Computed values

AgIrP2O8 (C2/m)
functional: DFT (r2SCAN)
volume: 12.5 Å³ per atom